First-principles data

Calculations on the reaction Zn(C2H5)* + Cl* → Zn vacancy + ZnCl(C2H5)(g) at a top Zn atom (originally bonded to 4 Cl) on exposed (100) plane of delta-phase ZnCl₂ (1.82 nm² cell) with RPBE//r²SCAN+rVV10 (remark: not checked against measurements) yield a desorption energy of the etch product of 0.27 eV.
With harmonic transition-state theory on rev-vdW-DF2, we obtain for the splitting of surface-bound CH₂NH₂ into surface-bound CH₂NH and one hydrogen adatom on the molybdenum/silicon-terminated (110) face of tetragonal MoSi₂ (remark: this method missed its lab check on barriers) a log10 of the forward rate constant in s⁻¹ (200 °C) of 3.1, a log10 of the forward rate constant in s⁻¹ (300 °C) of 4.7, a log10 of the forward rate constant in s⁻¹ (400 °C) of 5.9 and a log10 of the backward rate constant in s⁻¹ (300 °C, per site at unit coverages) of -0.2.
Calculations on an In atom (bonded to 5 O at 2.01 to 2.28 Å) in amorphous InGaZnO₄ (a-InGaZnO₄) (defect-free, quenched sample 2) with DFT-r2SCAN (remark: such values missed their lab check, which had only other elements; a learned potential made the glass; the sign means little, as η is near 1) yield a quadrupole coupling C_Q of ¹¹⁵In of -207 MHz and a field-gradient asymmetry η of 0.90.
With DFT-HSE06, we obtain for a vacancy of Si next to interstitial H in 4H-SiC [P63mc] (4H polytype, charge 0, spin 3/2, on the hexagonal site of Si, about C3v symmetry, nucleus: Si with 4 C at 1.85 to 1.89 Å, 1.85 Å from the atom with the most spin, mean of 3 alike) (remark: a state with opposed spins is lower; not HSE06's ground state; the isotropic part lacks core polarization) an isotropic ²⁹Si hyperfine coupling a of 10.6 MHz and an axial ²⁹Si hyperfine coupling b (A∥ = a + 2b) of 0.13 MHz.
With DFT-r2SCAN, we obtain for Cu-doped Σ13 (431)[1̄11] symmetric tilt grain boundary in bcc Mo (one solute atom per 1.01 nm²) (remark: not checked against measurements) a free-surface segregation energy from a substitutional site in bulk Mo (negative if bound) (solute at its most stable site on either fracture surface) of -1.31 eV.
Calculations on the reaction of adsorbed Al(N(CH₃)₂)3 with adsorbed IrCl(CO)₃ to give adsorbed Al(N(CH₃)₂)3Cl and Ir(CO)₃ on the Al/Ir-terminated (110) surface of IrAl with RPBE//rev-vdW-DF2 (remark: this method puts whole depositions too far uphill) yield a reaction energy (each species adsorbed separately) of -0.25 eV.
Calculations on the band of the O-H stretch of weakly hydrogen-bonded OH bonded to Si (the higher in wavenumber of 2 such; 2 modes per cell) at the reacting site after the step O-H* + HfBr4 → O-HfBr3* + HBr on α-cristobalite SiO2(101) with 4.9 single silanols per nm² (1.6 nm² cell) with r²SCAN+rVV10 (remark: not checked against measurements; the product may have lower forms) yield an infrared intensity (per cell, field normal to the surface) of 95 km/mol.
Calculations on *C₂H₅ → *CH₃CH + *H over Co(0001) with RPBE//rev-vdW-DF2 (remark: not checked against measurements) yield a reaction energy (each species adsorbed separately) of -0.16 eV.
Calculations on tetrakis(ethylmethylamido)hafnium adsorbed on amorphous Si₂N₂O with surface coverages of 1.7 nm⁻² for NH₂, 3.4 nm⁻² for OH and 3.4 nm⁻² for NH (1.18 nm² cell, gas at 10 Pa) with transition-state theory on r²SCAN+rVV10 (remark: not checked against measurements; crowded by its periodic images; one patch of a glass that a learned potential made; the slab has a lower form) yield a log10 of the equilibrium fractional coverage by the intact molecule, ignoring reactions (250 °C) of -6.3.
Calculations on the As interstitial (Asᵢ) in h-BN (with the pure elements as reservoirs) with r²SCAN+rVV10 with HSE06 band edges (remark: a lower state may be missing; not checked against measurements) yield a formation energy with Fermi level in mid gap of 5.80 eV and a most stable charge with Fermi level in mid gap of 0.00 e.
With DFT-r2SCAN, we obtain for molecular O₂ at an interstitial site in a-Ga₂O₃ (charge -1, as a superoxide ion, with O bonded to Ga at 2.11 Å, and O bonded to Ga at 2.07 Å) (remark: a learned potential made the glass) a O-O bond length of 1.321 Å, a highest harmonic wavenumber of the defect's atoms, with the host held of 1180 cm-1 and a mean Bader charge of that O of -0.40 e.
Calculations on zinc-blende SiC (3C, F-43m) with 6.25% B substitution on the C sublattice (3.0×10²¹ dopants/cm³) (periodic array of neutral dopants, at the undoped r2SCAN lattice, no spin-orbit coupling) with DFT-r2SCAN (remark: not checked against measurements) yield a spectral weight kept by the unfolded band (at the Fermi surface) of 57 %, a share of the band on B (at the Fermi surface) of 18 % and a share of the band on the replaced atom before doping (at the Fermi surface) of 4.5 %.
Calculations on Si on the Zn site paired with a vacancy on the Zn sublattice (Si_Zn–V_Zn) in ZnO (charge +2, spin 1, about Cs symmetry, nucleus: O with 4 Zn at 1.95 to 1.98 Å, 3.03 Å from the atom with the most spin, mean of 2 alike) with DD-PBE0 on HSE06 geometries yield an isotropic ¹⁷O hyperfine coupling a of -1.74 MHz, an axial ¹⁷O hyperfine coupling b (A∥ = a + 2b) of -2.92 MHz, a quadrupole coupling eQVzz/h of ¹⁷O of -0.62 MHz and a net spin on the atom (in its Voronoi cell) of 0.031 electrons.
With r²SCAN-D4//ωB97X-D3(BJ), we obtain for the gas-phase protolysis TiCl4 + N2H4 → Ti(NH2NH)Cl3 + HCl (remark: the same calculation in ωB97M-V missed its lab check on transition metals' reaction enthalpies) a reaction enthalpy at 298 K of 3.7 kJ/mol.
With scalar-relativistic r²SCAN, we obtain for a two-atom system of uncharged Mn and La in free space (lowest electronic state found, classical scattering by the repulsive part of the potential, Mn striking La at rest, by laboratory energy) (remark: not checked against measurements) a nuclear stopping cross section (at 140 eV) of 228 eV Å², a nuclear stopping cross section (at 419 eV) of 450 eV Å², a nuclear stopping cross section (at 1396 eV) of 846 eV Å² and a nuclear stopping cross section (at 4187 eV) of 1350 eV Å².
With B2GP-PLYP-D3(BJ)//ωB97X-D3(BJ), we obtain for gaseous CH3CO (name: acetyl radical) (remark: not checked against measurements) a vertical ionization energy of 8.37 eV and an anion vertical detachment energy of 0.58 eV.
Calculations on the reaction [C4H9S]* + MoCl5 → Cl* + [C4H9S]MoCl4 at a full inhibitor layer of butanethiol (bound by BuSH + OH* → C4H9S* + H2O; 3.0 per nm²) on hydroxylated m-ZrO₂(1̄11), bridging OH coverage 4.5 nm⁻² (1.33 nm² cell, gas at 10 Pa) with transition-state theory on rev-vdW-DF2//r²SCAN+rVV10 (remark: not checked against measurements; in the adsorbed product the ligand only bridges to the surface; no saddle was found; the products lie above the transition state; with estimated vibrations) yield a log10 of the net rate per site in s⁻¹, ignoring competing reactions (250 °C) of 3.6, a log10 of the net rate per site in s⁻¹, ignoring competing reactions (400 °C) of 4.1 and a log10 of the net rate per site in s⁻¹, ignoring competing reactions (550 °C) of 4.0.
Calculations on tricarbonyl(trimethylenemethane)ruthenium adsorbed on a full inhibitor layer of aniline (bound by aniline → C6H6N* + H*; 2.7 per nm²) on adsorbate-free (010) face of NiSi (Miller indices referred to the Pnma cell with b shortest) (1.13 nm² cell) with transition-state theory on r²SCAN+rVV10 (remark: not checked against measurements; the slab has a lower form; with estimated vibrations) yield a Arrhenius activation energy of molecular desorption (250 °C) of 0.69 eV, a log10 of the prefactor of molecular desorption in s⁻¹ (250 °C) of 17.6, a log10 of the rate constant of molecular desorption in s⁻¹ (150 °C) of 9.3, a log10 of the rate constant of molecular desorption in s⁻¹ (250 °C) of 10.9 and a log10 of the rate constant of molecular desorption in s⁻¹ (350 °C) of 12.0.
Calculations on Cl transfer from adsorbed Al(acac)Cl to the Al/Ni-terminated NiAl(110) surface to leave adsorbed Al(acac) (acac: acetylacetonate) with rev-vdW-DF2 (remark: this method puts whole depositions too far uphill) yield a reaction energy (each species adsorbed separately) of 0.64 eV.
Calculations on an adlayer of atomic Ti on Si/Ti-terminated C54-TiSi2(131) (axes a < b < c) (1.11 nm² cell) with optB88-vdW//rev-vdW-DF2 (remark: not checked against measurements; the surface itself rearranges; lies above a mixture of thinner and denser layers in rev-vdW-DF2) yield a mean formation energy per adsorbate (3.6 per nm², against Ti(s)) of 0.37 eV.
With RPBE, we obtain for a single vacancy at the (311) surface of face-centered cubic copper (in a larger cell of 165 sites, ideal cut) (remark: not checked against measurements) a formation energy (against the bulk) of 0.24 eV.
With PBE0-D3(BJ)//ωB97X-D3(BJ), we obtain for the gas-phase dissociative ionization e⁻ + InH3(NHMe2) → InH2(NHMe2) + H⁺ + 2 e⁻ (remark: not checked against measurements) a thermochemical threshold energy at 0 K of 16.68 eV.
Calculations on gaseous Mo(cod)(CO)4 (cod: 1,5-cyclooctadiene) with PBE0-D3(BJ) yield a dipole moment of 5.45 D, a HOMO energy of -6.00 eV, a calculated HOMO-LUMO gap of 4.93 eV, a zero-point energy of 570.2 kJ/mol, a standard entropy at 298 K of 540 J/(mol K) and a harmonic wavenumber of the strongest infrared band of 2055 cm-1.
With LAK, we obtain for NiH [Fm3̄m] (r2SCAN structure) a ballistic conductance per area (across the (001) plane) of 1.10 ×10¹⁵ S/m², a ballistic conductance per area (across the (110) plane) of 1.08 ×10¹⁵ S/m² and a ballistic conductance per area (across the (111) plane) of 1.03 ×10¹⁵ S/m².